DFT results

## FeSi-type osmium monosilicide in P213, (110) slab
DFT (r2SCAN) results
vacuum work function: 5.3 eV